DFT results

A surface Si atom (bonded to 4 N, and to F of the adsorbate; 1.8 Å below the adsorbate-free surface's top heavy atom) beside reacted XeF2 (split into Xe (with no bond to the surface) and 2 × F (on Si)) on amorphous Si<sub>3</sub>N<sub>4</sub> with NH<sub>2</sub> and NH surface densities of 4.3 and 4.3 nm⁻², respectively (adsorbed at a surface density of 0.86 × 10¹⁴ per cm²) was studied in r2SCAN+rVV10 (remark: one small patch, and a learned potential made the glass; the surface is metastable, as it has a lower form; other products may be lower), where its shortest Si–N bond length equals 1.76 Å, its largest bond length d(Si–N) equals 1.95 Å and its Si(surface)-F(adsorbate) bond distance equals 1.65 Å.